Relaxed structures from a DFT study of interstitial Al in MgZn7Se8 (F-43m)

They can include metastable forms and reference structures, such as a clean host or a free molecule. Learned potentials proposed many of the starting structures, and made any amorphous part.

A periodic cell (AlMg4Se32Zn28, charge +3), relaxed in r2SCAN with forces of up to 0.14 eV/Å left:
65
Lattice="0 11.4043 0 -11.4043 0 0 0 0 11.4043" pbc="T T T"
Zn -5.716 0.013 0.018
Mg -0.004 0.004 0.018
Zn -0.013 5.719 0.014
Se -4.252 1.417 1.396
Se -1.41 4.257 1.396
Se -10.008 7.17 1.404
Se -7.166 10.012 1.402
Se -9.944 1.481 1.483
Se -7.08 4.333 1.516
Se -4.311 7.104 1.515
Se -1.483 9.944 1.472
Zn -2.875 0.003 2.849
Zn -8.755 5.723 2.847
Zn -8.551 0.017 2.86
Zn -5.695 2.655 2.856
Zn -0.011 2.873 2.858
Al -5.704 5.714 2.893
Zn -2.653 5.687 2.862
Zn -0.025 8.554 2.853
Zn -5.731 8.759 2.854
Se -7.091 7.098 4.246
Se -1.423 1.419 4.252
Se -7.192 1.46 4.269
Se -9.958 4.228 4.261
Se -4.327 4.332 4.253
Se -1.458 7.195 4.268
Se -10.005 10.005 4.251
Se -4.227 9.963 4.261
Mg -5.705 0.01 5.69
Zn -0.016 0.01 5.721
Zn -8.585 2.838 5.733
Mg -0.003 5.711 5.689
Zn -2.845 8.581 5.733
Zn -2.64 2.621 5.935
Zn -5.723 5.72 5.937
Zn -8.796 8.79 5.929
Se -9.997 1.433 7.14
Se -1.43 9.994 7.138
Se -4.272 1.44 7.192
Se -7.172 4.263 7.164
Se -1.446 4.269 7.17
Se -9.98 7.155 7.18
Se -4.263 7.173 7.161
Se -7.157 9.984 7.17
Zn -2.87 5.698 8.547
Zn -8.577 0.017 8.565
Zn -5.707 2.872 8.559
Zn -0.011 2.852 8.57
Zn -8.565 5.729 8.565
Zn -5.731 8.573 8.554
Zn -0.024 8.575 8.57
Zn -2.845 11.396 8.581
Se -1.448 1.45 9.945
Se -4.209 4.214 9.919
Se -7.202 7.212 9.92
Se -9.963 9.964 9.941
Se -7.11 1.431 9.97
Se -9.994 4.314 9.975
Se -1.436 7.11 9.97
Se -4.317 9.995 9.979
Zn -8.746 2.677 11.202
Mg -5.698 5.72 11.192
Zn -2.712 8.716 11.227
Zn -2.83 2.828 11.375
Zn -8.587 8.584 11.383

A periodic cell (AlMg4Se32Zn28, charge +1), relaxed in r2SCAN:
65
Lattice="0 11.4043 0 -11.4043 0 0 0 0 11.4043" pbc="T T T"
Se -4.194 1.389 1.335
Se -10.015 7.21 1.335
Se -9.938 1.466 1.433
Se -7.16 4.244 1.398
Se -1.409 4.291 1.383
Se -4.216 7.188 1.446
Se -7.113 9.996 1.382
Se -1.44 9.964 1.413
Zn -5.533 2.753 2.74
Zn -8.651 5.871 2.741
Zn -0.035 2.83 2.793
Zn -2.792 5.74 2.807
Zn -5.664 8.613 2.808
Zn -0.017 8.594 2.828
Zn -8.574 11.369 2.793
Zn -2.81 11.387 2.828
Se -7.147 1.423 4.187
Se -1.406 1.421 4.248
Se -9.981 4.257 4.187
Al -7.116 4.288 4.192
Se -1.435 7.193 4.219
Se -9.983 9.998 4.248
Se -4.211 9.969 4.218
Se -4.151 4.274 4.258
Se -7.131 7.253 4.258
Mg -5.654 0.012 5.693
Zn -2.761 2.836 5.723
Mg -11.392 5.75 5.693
Zn -8.569 8.642 5.723
Zn -2.817 8.587 5.668
Zn -0.009 11.396 5.668
Zn -8.595 2.809 5.791
Zn -5.622 5.782 5.757
Se -9.995 1.41 7.128
Se -4.221 1.492 7.146
Se -9.912 7.183 7.146
Se -4.229 7.175 7.121
Se -7.127 9.984 7.15
Se -1.409 9.995 7.105
Se -7.095 4.31 7.216
Se -1.42 4.277 7.15
Zn -8.524 0.006 8.543
Zn -2.835 0.02 8.521
Zn -11.398 2.881 8.543
Zn -2.818 5.723 8.541
Zn -11.385 8.57 8.521
Zn -5.681 8.586 8.541
Zn -5.66 2.845 8.594
Zn -8.56 5.744 8.594
Se -1.437 1.473 9.905
Se -4.21 4.274 9.928
Se -7.13 7.194 9.928
Se -1.409 7.16 9.943
Se -9.931 9.967 9.905
Se -4.244 9.994 9.943
Se -7.11 1.424 9.967
Se -9.981 4.294 9.967
Zn -8.578 2.827 11.345
Zn -2.805 2.882 11.343
Zn -8.522 8.6 11.343
Mg -11.387 0.017 11.363
Mg -5.663 5.741 11.375
Zn -0.023 5.716 11.359
Zn -2.834 8.57 11.374
Zn -5.688 11.381 11.359

A periodic cell (AlMg4Se32Zn28, charge +2, atomic moments summing to 0.6 μB), relaxed in r2SCAN:
65
Lattice="0 11.4043 0 -11.4043 0 0 0 0 11.4043" pbc="T T T"
Zn -5.724 0.019 0.003
Mg -0.003 0.006 0.014
Zn -0.012 5.712 0
Se -4.264 1.425 1.406
Se -7.156 4.275 1.431
Se -1.405 4.25 1.404
Se -10.013 7.17 1.409
Se -7.168 10.017 1.41
Se -9.948 1.477 1.467
Se -4.269 7.141 1.488
Se -1.481 9.955 1.473
Zn -8.727 5.728 2.848
Zn -8.583 0.02 2.863
Zn -2.861 0.017 2.86
Zn -5.706 2.712 2.851
Zn -0.006 2.838 2.865
Al -5.718 5.701 2.91
Zn -2.669 5.678 2.872
Zn -0.021 8.58 2.863
Zn -5.734 8.743 2.861
Se -1.418 1.414 4.272
Se -7.189 1.466 4.26
Se -9.956 4.23 4.257
Se -4.244 4.266 4.311
Se -7.154 7.176 4.304
Se -1.452 7.193 4.27
Se -10.01 10.012 4.271
Se -4.228 9.968 4.263
Mg -5.709 0.016 5.705
Zn -0.018 0.008 5.728
Zn -8.582 2.841 5.733
Mg -11.4 5.71 5.706
Zn -2.847 8.579 5.735
Zn -2.728 2.742 5.817
Zn -8.673 8.695 5.807
Zn -5.717 5.707 5.893
Se -9.999 1.435 7.141
Se -1.437 9.993 7.147
Se -4.248 1.447 7.173
Se -7.159 4.26 7.163
Se -1.436 4.253 7.17
Se -9.969 7.177 7.169
Se -4.265 7.158 7.159
Se -7.169 9.986 7.172
Zn -2.845 5.685 8.544
Zn -5.731 8.584 8.549
Zn -8.58 0.014 8.564
Zn -5.709 2.824 8.557
Zn -0.015 2.85 8.575
Zn -8.588 5.723 8.555
Zn -0.022 8.57 8.567
Zn -2.863 11.399 8.58
Se -1.456 1.444 9.946
Se -4.22 4.211 9.914
Se -7.202 7.205 9.916
Se -9.966 9.96 9.945
Se -7.134 1.422 9.972
Se -10 4.301 9.972
Se -1.438 7.115 9.973
Se -4.311 9.986 9.989
Mg -5.699 5.719 11.214
Zn -8.65 2.779 11.294
Zn -2.762 8.656 11.298
Zn -2.835 2.829 11.378
Zn -8.584 8.582 11.39

A periodic cell (AlMg4Se32Zn28, charge +3), relaxed in r2SCAN with forces of up to 0.14 eV/Å left:
65
Lattice="0 11.4043 0 -11.4043 0 0 0 0 11.4043" pbc="T T T"
Zn -8.687 2.816 0.048
Zn -5.672 2.864 0.022
Zn -2.813 8.479 0.035
Se -4.305 1.31 1.371
Se -7.125 4.21 1.439
Se -1.4 4.226 1.439
Se -9.962 7.081 1.405
Se -7.101 9.915 1.416
Se -1.411 9.879 1.446
Se -9.94 1.382 1.483
Se -4.194 7.127 1.496
Zn -11.38 2.802 2.853
Zn -2.818 5.647 2.878
Zn -11.375 8.483 2.87
Zn -5.659 8.474 2.884
Zn -8.574 11.344 2.885
Zn -5.739 2.815 3.011
Zn -8.66 5.797 2.982
Zn -2.643 11.165 3.037
Se -9.916 4.181 4.236
Se -1.436 7.103 4.245
Se -7.174 1.379 4.257
Se -1.386 1.387 4.29
Se -4.24 4.213 4.278
Se -7.088 7.077 4.29
Se -9.951 9.905 4.282
Se -4.233 9.876 4.266
Zn -8.531 2.805 5.703
Zn -2.82 2.804 5.71
Mg -11.387 5.641 5.699
Zn -5.674 5.62 5.702
Zn -8.53 8.491 5.712
Zn -2.82 8.476 5.713
Zn -11.374 11.331 5.708
Mg -5.676 11.363 5.696
Se -9.969 1.398 7.111
Se -4.198 1.39 7.144
Se -7.124 4.229 7.12
Se -9.93 7.107 7.144
Se -4.281 7.081 7.122
Se -7.129 9.902 7.138
Se -1.406 9.913 7.126
Se -1.447 4.19 7.173
Zn -5.657 2.806 8.401
Zn -2.732 5.78 8.447
Zn -8.71 11.194 8.379
Zn -11.383 2.808 8.548
Zn -8.564 5.656 8.522
Zn -11.381 8.482 8.534
Zn -5.735 8.478 8.517
Zn -2.811 11.345 8.52
Se -1.426 1.386 9.908
Se -4.239 4.201 9.949
Se -7.183 7.124 9.905
Se -7.053 1.311 10.027
Se -9.954 4.223 9.958
Se -1.398 7.083 9.994
Se -9.944 9.884 9.951
Se -4.277 9.913 9.98
Zn -2.679 2.811 11.363
Zn -11.379 5.625 11.397
Mg -5.678 5.832 11.391
Zn -8.558 8.48 11.37
Al -5.685 11.211 11.403
Mg -11.384 11.361 11.396

A periodic cell (AlMg4Se32Zn28, charge +3), relaxed in r2SCAN:
65
Lattice="0 11.4043 0 -11.4043 0 0 0 0 11.4043" pbc="T T T"
Se -10.019 1.533 1.441
Se -4.338 1.463 1.384
Se -7.255 4.291 1.431
Se -1.473 4.317 1.378
Se -10.042 7.156 1.377
Se -4.292 7.208 1.427
Se -7.195 10.02 1.387
Se -1.527 9.976 1.426
Zn -8.646 0.016 2.775
Zn -2.924 0.032 2.805
Zn -5.734 2.919 2.765
Zn -0.121 2.868 2.813
Zn -2.952 5.699 2.765
Zn -8.594 5.792 2.808
Zn -5.76 8.598 2.801
Zn -0.025 8.628 2.764
Se -7.146 1.432 4.116
Se -1.495 1.46 4.234
Se -4.337 4.321 4.24
Se -7.18 7.173 4.23
Se -1.524 7.205 4.195
Se -10.046 10.023 4.24
Se -4.293 9.972 4.193
Se -10.079 4.359 4.32
Al -0.176 5.864 5.534
Zn -0.102 0.025 5.624
Zn -8.428 2.694 5.577
Zn -2.921 2.872 5.606
Zn -5.743 5.781 5.623
Zn -8.596 8.598 5.603
Mg -5.728 0.006 5.682
Zn -2.954 8.632 5.699
Se -1.398 4.372 7.031
Se -10.085 7.086 7.042
Se -10.042 1.495 7.099
Se -4.28 1.526 7.114
Se -7.214 4.319 7.09
Se -4.336 7.163 7.082
Se -7.255 9.966 7.108
Se -1.478 10.024 7.08
Mg -9.945 4.23 7.171
Zn -2.955 0.002 8.495
Zn -2.921 5.795 8.53
Zn -5.733 8.636 8.485
Zn -0.128 8.597 8.534
Zn -8.579 0.008 8.556
Zn -5.737 2.843 8.556
Zn -0.185 2.709 8.694
Zn -8.447 5.855 8.705
Se -7.184 1.457 9.945
Se -10.041 4.308 9.901
Se -4.283 4.288 9.873
Se -1.493 7.167 9.94
Se -10.02 9.961 9.868
Se -4.339 10.017 9.943
Se -1.61 1.417 9.986
Se -7.147 7.294 9.974
Zn -5.762 0.027 11.376
Mg -0.032 0.005 11.398
Zn -8.583 2.845 11.389
Zn -2.955 2.912 11.396
Mg -5.73 5.721 11.393
Zn -0.101 5.776 11.376
Zn -8.647 8.634 11.393
Zn -2.92 8.597 11.369

A periodic cell (AlMg4Se32Zn28, charge +1), relaxed in r2SCAN:
65
Lattice="0 11.4043 0 -11.4043 0 0 0 0 11.4043" pbc="T T T"
Mg -0.009 0.013 0.007
Zn -8.554 2.819 0.033
Zn -2.873 2.861 0.03
Zn -0.05 5.718 0.046
Zn -8.59 8.585 0.033
Zn -2.819 8.553 0.038
Zn -5.725 0.046 0.053
Se -7.153 4.235 1.432
Se -10.003 7.137 1.411
Se -4.237 7.164 1.447
Se -7.142 10 1.417
Se -9.974 1.476 1.471
Se -4.291 1.456 1.46
Se -1.459 4.289 1.456
Se -1.473 9.977 1.471
Zn -8.554 0.033 2.817
Zn -8.592 5.666 2.77
Zn -5.686 8.585 2.798
Zn -0.037 8.554 2.817
Zn -2.873 0.019 2.871
Zn -5.712 2.883 2.883
Zn -0.032 2.863 2.871
Zn -2.885 5.71 2.883
Se -7.169 7.145 4.124
Se -7.158 1.438 4.228
Se -9.931 4.233 4.231
Se -1.447 7.164 4.233
Se -4.241 9.93 4.24
Se -10.063 10.066 4.211
Se -1.462 1.456 4.288
Se -4.332 4.334 4.329
Zn -8.659 8.63 5.454
Zn -0.056 0.046 5.723
Zn -8.59 2.773 5.668
Zn -2.885 2.884 5.709
Mg -11.4 5.684 5.671
Zn -2.799 8.582 5.683
Mg -5.686 11.4 5.683
Zn -5.768 5.751 5.761
Se -10 1.414 7.137
Se -7.142 4.115 7.14
Se -1.419 9.999 7.138
Se -4.229 1.438 7.156
Se -1.433 4.234 7.152
Se -4.128 7.143 7.165
Se -9.96 7.188 7.164
Se -7.18 9.949 7.18
Al -7.251 7.281 7.25
Zn -8.588 0.028 8.586
Zn -2.817 0.033 8.552
Zn -5.669 2.773 8.589
Zn -0.033 2.818 8.553
Zn -8.623 5.46 8.619
Zn -2.772 5.666 8.589
Zn -0.037 8.584 8.587
Zn -5.453 8.627 8.661
Se -4.231 4.233 9.928
Se -7.14 1.415 9.999
Se -1.473 1.476 9.972
Se -10.051 4.224 10.049
Se -1.414 7.137 10.002
Se -7.168 7.187 9.959
Se -9.957 9.954 9.953
Se -4.212 10.066 10.062
Mg -5.673 5.683 11.398

A periodic cell (AlMg4Se32Zn28, charge +1), relaxed in r2SCAN with forces of up to 0.13 eV/Å left:
65
Lattice="0 11.4043 0 -11.4043 0 0 0 0 11.4043" pbc="T T T"
Zn -8.587 8.579 0.005
Zn -2.863 8.597 0.002
Mg -11.392 11.394 0.024
Se -4.269 1.371 1.418
Se -7.265 4.287 1.447
Se -1.393 4.276 1.446
Se -10 7.149 1.421
Se -7.152 9.991 1.43
Se -9.95 1.463 1.469
Al -4.148 4.213 1.514
Se -4.255 7.232 1.492
Se -1.459 9.952 1.469
Zn -11.373 8.599 2.84
Zn -11.38 2.821 2.895
Zn -5.867 2.815 2.899
Zn -8.615 5.741 2.883
Zn -5.746 8.602 2.889
Zn -8.588 11.387 2.853
Zn -2.838 11.368 2.888
Zn -2.774 5.878 3.007
Se -7.212 1.437 4.282
Se -1.439 1.428 4.287
Se -9.959 4.248 4.263
Se -7.153 7.148 4.288
Se -1.391 7.253 4.321
Se -9.992 10.002 4.3
Se -4.254 9.952 4.267
Se -4.273 4.3 4.355
Mg -5.703 0.003 5.722
Zn -0.022 0.014 5.726
Zn -2.832 2.829 5.749
Zn -8.586 2.869 5.732
Mg -11.389 5.702 5.74
Zn -5.753 5.748 5.748
Zn -8.575 8.571 5.725
Zn -2.876 8.588 5.75
Se -9.987 1.435 7.131
Se -7.157 4.292 7.137
Se -4.299 7.155 7.138
Se -1.432 9.988 7.142
Se -4.25 1.457 7.173
Se -1.468 4.258 7.172
Se -9.965 7.191 7.18
Se -7.188 9.977 7.165
Zn -5.742 2.838 8.52
Zn -11.386 2.882 8.524
Zn -2.858 5.736 8.532
Zn -5.729 8.587 8.533
Zn -2.882 11.373 8.542
Zn -8.577 0.016 8.572
Zn -8.585 5.724 8.551
Zn -0.024 8.564 8.579
Se -1.398 1.403 9.876
Se -4.259 4.245 9.889
Se -7.204 7.213 9.919
Se -9.962 9.957 9.947
Se -7.146 1.444 9.983
Se -9.998 4.295 9.969
Se -1.458 7.146 9.991
Se -4.303 9.982 9.972
Zn -2.78 2.735 11.235
Mg -5.778 5.783 11.35
Zn -8.604 2.856 11.388
Zn -0.002 5.738 11.378
Zn -5.749 11.378 11.377

A periodic cell (AlMg4Se32Zn28, charge +3), relaxed in r2SCAN with forces of up to 0.12 eV/Å left:
65
Lattice="0 11.4043 0 -11.4043 0 0 0 0 11.4043" pbc="T T T"
Mg -0.062 11.336 0.025
Al -8.623 2.775 0.073
Zn -0.079 5.662 0.089
Zn -2.887 8.514 0.076
Zn -5.74 11.315 0.087
Zn -2.815 2.694 0.172
Mg -5.748 5.65 0.189
Zn -8.704 8.585 0.173
Se -9.978 1.42 1.49
Se -4.343 1.358 1.483
Se -7.272 4.129 1.513
Se -1.487 4.234 1.483
Se -10.037 7.058 1.485
Se -4.272 7.126 1.533
Se -7.167 9.911 1.486
Se -1.495 9.903 1.511
Zn -5.744 2.747 2.927
Zn -0.092 2.81 2.915
Zn -8.651 5.657 2.93
Zn -2.903 5.663 2.915
Zn -5.739 8.493 2.914
Zn -0.058 8.511 2.902
Zn -8.591 11.305 2.918
Zn -2.889 11.338 2.9
Se -7.214 1.379 4.287
Se -1.469 1.358 4.319
Se -10.015 4.182 4.288
Se -4.312 4.194 4.295
Se -7.202 7.085 4.298
Se -1.489 7.096 4.288
Se -10.037 9.925 4.321
Se -4.299 9.901 4.289
Zn -8.734 2.659 5.631
Zn -5.751 5.644 5.587
Zn -2.773 8.617 5.636
Zn -2.887 2.778 5.74
Zn -8.618 8.51 5.741
Zn -0.056 11.338 5.745
Mg -0.05 5.647 5.76
Mg -5.747 11.346 5.759
Se -10.036 1.356 7.192
Se -4.284 1.399 7.204
Se -7.179 4.217 7.171
Se -1.491 4.166 7.204
Se -9.998 7.113 7.202
Se -4.314 7.086 7.152
Se -7.23 9.905 7.201
Se -1.464 9.93 7.196
Zn -5.754 2.679 8.601
Zn -0.08 2.753 8.591
Zn -8.718 5.644 8.599
Zn -5.738 5.663 8.553
Zn -2.757 5.662 8.597
Zn -0.047 8.486 8.598
Zn -5.741 8.641 8.599
Zn -8.64 11.311 8.592
Zn -2.908 11.349 8.598
Se -1.529 1.408 9.995
Se -4.316 4.213 9.984
Se -7.187 7.081 9.986
Se -9.991 9.868 9.996
Se -4.309 9.945 10.048
Se -7.231 1.373 10.081
Se -10.024 4.168 10.081
Se -1.454 7.09 10.05

A periodic cell (AlMg4Se32Zn28, charge +1), relaxed in r2SCAN with forces of up to 0.14 eV/Å left:
65
Lattice="0 11.4043 0 -11.4043 0 0 0 0 11.4043" pbc="T T T"
Mg -11.363 0.034 0.037
Zn -2.827 8.565 0.037
Zn -2.899 2.771 0.077
Zn -0.126 5.68 0.088
Zn -8.622 8.489 0.079
Zn -5.713 11.267 0.091
Mg -5.695 5.703 0.21
Se -9.79 1.61 1.311
Se -4.337 1.365 1.485
Se -1.497 4.223 1.484
Se -10.032 7.057 1.487
Se -4.212 7.19 1.53
Se -7.178 9.901 1.484
Se -1.434 9.965 1.48
Se -7.17 4.225 1.702
Zn -8.585 0.018 2.814
Zn -11.381 2.817 2.814
Zn -2.885 5.67 2.92
Zn -5.733 8.516 2.921
Zn -0.034 8.534 2.882
Zn -2.863 11.366 2.885
Zn -5.713 2.747 2.995
Zn -8.651 5.678 2.996
Se -7.224 1.384 4.314
Se -1.4 1.401 4.253
Se -10.013 4.171 4.317
Se -4.295 4.235 4.33
Se -7.163 7.099 4.331
Se -1.486 7.142 4.271
Se -4.255 9.911 4.27
Se -10.002 9.998 4.252
Zn -8.647 2.747 5.748
Zn -2.819 2.823 5.681
Zn -5.718 5.676 5.732
Mg -0.073 5.658 5.728
Zn -2.885 8.512 5.733
Zn -8.576 8.581 5.676
Mg -5.74 11.324 5.728
Zn -0.033 11.368 5.717
Se -4.188 1.358 7.11
Se -7.171 4.225 7.124
Se -10.037 7.21 7.108
Se -1.454 9.942 7.139
Se -10.04 1.358 7.203
Se -1.51 4.203 7.197
Se -4.309 7.09 7.161
Se -7.197 9.887 7.197
Zn -5.64 2.584 8.525
Zn -8.815 5.755 8.523
Zn -0.136 2.753 8.581
Zn -2.893 5.667 8.584
Zn -5.732 8.505 8.584
Zn -0.082 8.522 8.591
Zn -8.646 11.262 8.584
Zn -2.875 11.312 8.591
Zn -7.003 4.396 9.712
Se -7.14 1.214 10.002
Se -1.537 1.384 10.005
Se -4.278 4.192 9.981
Se -10.181 4.254 9.999
Se -7.205 7.117 9.978
Se -1.479 7.093 10.014
Se -10.01 9.857 10.009
Se -4.302 9.915 10.016
Al -8.321 3.075 11.246

A periodic cell (AlMg4Se32Zn28, charge +2, atomic moments summing to 0.6 μB), relaxed in r2SCAN with forces of up to 0.13 eV/Å left:
65
Lattice="0 11.4043 0 -11.4043 0 0 0 0 11.4043" pbc="T T T"
Zn -8.633 2.812 0.031
Zn -5.7 2.816 0.028
Zn -11.376 5.638 0.003
Zn -2.812 8.489 0.036
Al -5.685 11.32 0.001
Se -1.4 4.219 1.437
Se -9.962 7.085 1.419
Se -7.084 9.948 1.395
Se -4.201 1.252 1.466
Se -9.929 1.394 1.473
Se -7.171 4.265 1.479
Se -4.202 7.126 1.488
Se -1.402 9.866 1.455
Zn -11.38 2.794 2.869
Zn -5.727 2.815 2.946
Zn -2.819 5.647 2.872
Zn -8.622 5.749 2.949
Zn -11.374 8.482 2.867
Zn -5.66 8.488 2.884
Zn -8.563 11.356 2.88
Zn -2.695 11.222 2.971
Se -7.158 1.394 4.246
Se -9.927 4.182 4.248
Se -1.436 7.101 4.248
Se -1.382 1.375 4.296
Se -4.247 4.214 4.272
Se -7.094 7.084 4.287
Se -9.95 9.913 4.277
Se -4.22 9.868 4.27
Zn -8.538 2.802 5.701
Zn -2.817 2.797 5.7
Mg -11.388 5.639 5.701
Zn -5.674 5.638 5.7
Zn -8.53 8.488 5.7
Zn -2.82 8.476 5.717
Zn -11.377 11.338 5.707
Mg -5.679 11.349 5.692
Se -9.972 1.384 7.104
Se -4.206 1.392 7.145
Se -7.114 4.225 7.123
Se -9.93 7.104 7.143
Se -4.275 7.082 7.132
Se -7.139 9.883 7.127
Se -1.407 9.913 7.133
Se -1.441 4.183 7.165
Zn -5.667 2.793 8.443
Zn -8.66 11.23 8.423
Zn -11.377 2.799 8.542
Zn -8.556 5.656 8.524
Zn -2.751 5.739 8.473
Zn -11.387 8.472 8.538
Zn -5.732 8.49 8.523
Zn -2.814 11.35 8.528
Se -7.149 1.255 9.923
Se -1.427 1.39 9.921
Se -4.211 4.216 9.926
Se -7.175 7.125 9.918
Se -9.958 9.872 9.941
Se -9.952 4.224 9.962
Se -1.404 7.08 9.995
Se -4.292 9.945 10.003
Zn -2.722 2.796 11.381
Mg -5.678 5.79 11.394
Zn -8.572 8.488 11.372
Mg -11.381 11.349 11.402

A periodic cell (AlMg4Se32Zn28, charge +2, atomic moments summing to 0.6 μB), relaxed in r2SCAN with forces of up to 0.15 eV/Å left:
65
Lattice="0 11.4043 0 -11.4043 0 0 0 0 11.4043" pbc="T T T"
Mg -0.06 0.025 0.024
Zn -8.625 2.856 0.033
Zn -2.922 2.856 0.037
Mg -5.768 5.698 0.036
Zn -8.624 8.582 0.038
Zn -5.872 0.126 0.13
Zn -11.353 5.6 0.125
Zn -2.908 8.527 0.12
Se -10.012 1.47 1.482
Se -4.336 1.452 1.47
Se -7.239 4.255 1.475
Se -1.491 4.269 1.458
Se -10.024 7.146 1.455
Se -4.324 7.155 1.497
Se -7.213 9.984 1.462
Se -1.52 9.963 1.478
Zn -8.631 0.021 2.879
Zn -2.91 0.02 2.875
Zn -0.062 2.846 2.882
Zn -5.792 2.859 2.873
Zn -8.639 5.685 2.875
Zn -2.923 5.685 2.878
Zn -5.79 8.56 2.873
Zn -0.067 8.564 2.879
Se -4.332 9.973 4.236
Se -1.499 1.442 4.301
Se -7.246 1.472 4.267
Se -10.018 4.24 4.265
Se -4.338 4.254 4.278
Se -7.215 7.128 4.265
Se -1.524 7.154 4.251
Se -10.018 9.968 4.3
Zn -11.37 0.096 5.623
Zn -5.885 5.582 5.588
Zn -2.921 8.586 5.59
Mg -5.765 0.036 5.697
Zn -8.652 2.841 5.718
Zn -2.913 2.868 5.726
Mg -0.056 5.705 5.706
Zn -8.61 8.522 5.703
Se -7.205 4.248 7.136
Se -4.448 7.088 7.074
Se -1.453 10.012 7.111
Se -10.046 1.429 7.167
Se -4.326 1.49 7.166
Se -1.514 4.257 7.171
Se -9.985 7.152 7.168
Se -7.181 9.925 7.211
Zn -2.909 0.118 8.538
Zn -8.611 5.668 8.534
Zn -8.617 0.034 8.596
Zn -5.779 2.856 8.581
Zn -0.068 2.869 8.584
Zn -2.901 5.595 8.612
Zn -11.346 8.549 8.584
Zn -2.87 8.503 8.565
Al -5.769 8.555 8.565
Se -7.19 7.196 9.923
Se -7.209 1.454 9.995
Se -1.525 1.479 9.971
Se -4.327 4.238 9.98
Se -10.012 4.278 9.988
Se -1.421 7.088 10.049
Se -9.99 9.971 9.972
Se -4.442 10.043 10.025

A periodic cell (AlMg4Se32Zn28, charge +2, atomic moments summing to 0.6 μB), relaxed in r2SCAN with forces of up to 0.13 eV/Å left:
65
Lattice="0 11.4043 0 -11.4043 0 0 0 0 11.4043" pbc="T T T"
Mg -0.065 11.332 0.039
Zn -2.815 2.717 0.129
Al -8.617 2.781 0.065
Mg -5.749 5.649 0.114
Zn -0.071 5.661 0.099
Zn -2.892 8.507 0.07
Zn -8.677 8.585 0.129
Zn -5.739 11.326 0.1
Se -9.974 1.425 1.486
Se -4.326 1.36 1.486
Se -7.262 4.14 1.495
Se -1.473 4.225 1.491
Se -10.037 7.074 1.483
Se -4.285 7.112 1.521
Se -7.174 9.926 1.494
Se -1.502 9.893 1.517
Zn -5.742 2.744 2.921
Zn -0.091 2.811 2.919
Zn -8.658 5.659 2.921
Zn -2.9 5.656 2.909
Zn -5.743 8.495 2.908
Zn -0.056 8.502 2.901
Zn -8.59 11.306 2.92
Zn -2.896 11.337 2.902
Se -7.219 1.374 4.275
Se -1.474 1.356 4.32
Se -10.02 4.175 4.277
Se -4.32 4.201 4.303
Se -7.194 7.073 4.305
Se -1.491 7.095 4.286
Se -10.038 9.919 4.321
Se -4.303 9.902 4.286
Zn -5.752 5.64 5.648
Zn -8.705 2.686 5.658
Zn -2.892 2.78 5.744
Zn -8.613 8.504 5.744
Zn -2.807 8.589 5.659
Zn -0.06 11.333 5.742
Mg -0.047 5.642 5.757
Mg -5.753 11.349 5.759
Se -7.241 4.157 7.098
Se -4.278 7.119 7.13
Se -10.052 1.347 7.181
Se -4.294 1.408 7.216
Se -1.494 4.168 7.21
Se -9.99 7.103 7.213
Se -7.229 9.903 7.212
Se -1.466 9.929 7.188
Zn -0.073 2.746 8.593
Zn -5.749 2.754 8.602
Zn -5.755 5.642 8.576
Zn -2.8 5.648 8.608
Zn -8.643 5.651 8.6
Zn -0.048 8.491 8.599
Zn -5.748 8.599 8.61
Zn -8.655 11.324 8.591
Zn -2.903 11.348 8.599
Se -1.504 1.383 9.993
Se -4.236 4.151 10.047
Se -1.456 7.08 10.046
Se -7.246 7.162 10.047
Se -10.015 9.892 9.993
Se -4.317 9.944 10.046
Se -7.221 1.388 10.071
Se -10.008 4.179 10.071
